| Compound | Symmetry | Case | Theory | Surface energy [J m⁻²] |
|---|---|---|---|---|
| Cs2 Ga1 O1 Rb1 S2 (110) | P2₁/c | - | DFT (r2SCAN) | 0.2 |
| As4 Cs2 P3 Tl1 (001) | Cc | - | r2SCAN+rVV10 | 0.2 |
| CaCo2Ni2 | I4/mmm | (101) surface | DFT (r2SCAN) | 1.4 |
| platinum diphosphide (011̄5) | R3̄m | - | r2SCAN+D4 | 1.3 |